Within r²SCAN with a full core hole, an O atom (neighbours Ga at 1.84 Å (which has 3 O), Zn at 1.95 Å (4 O), In at 2.16 Å (6 O); 3.06 Å from the defect) at an O vacancy (charge 0; the missing O was bonded to 1 In, 2 Ga and 1 Zn; nearest metals Ga at 1.7 Å, Zn at 1.8 Å, In at 2.4 Å, Ga at 2.5 Å and Ga at 3.4 Å) in low-density amorphous InGaZnO4 (5.53 g/cm³) (1 eV broadening, energy scale calibrated to ZnO's measured peak) (remark: such values missed their lab check; a learned potential made the glass) is found to have a X-ray absorption onset E_onset at the O K edge (0.25 Mb criterion) of 531.32 eV, an E_centroid (O K-edge XAS, 528–548 eV) of 538.93 eV, a photon energy of the 1st of 4 absorption maxima at the oxygen K edge of 532.8 eV, a position of the 2nd of 4 oxygen K-edge absorption peaks of 535.9 eV, an O K-edge photoabsorption peak location (no. 3 of 4) of 537.3 eV and an O K-edge XANES peak energy (peak 4 of 4) of 541.9 eV.